First-principles data

- tetragonal ZnCdTe₂ (P4̄m2, No. 115): PET-OMAD-S (machine-learned potential) lowest ω_opt(Γ) (< 0 if imaginary) 44.14 cm⁻¹